Simulation summary

We ran r2SCAN molecular dynamics on the recoil ejection of Si from the surface of clean (100) surface of Si0.5Ge0.5 with a p(2×2) arrangement of buckled dimers (1.22 nm² slab at 0 K, Si launched at 6.391 eV along the outward normal from 0.88 Å below the top atom, 3 bonds to substrate Ge, single run) and found that its spin moment inside the atomic spheres of the silicon at 85.05 fs is 0.52 Bohr magnetons, its spin moment inside the atomic spheres of the silicon at 112.87 fs is 0.55 Bohr magnetons and its spin moment inside the atomic spheres of the silicon at 148.64 fs is 0.56 Bohr magnetons.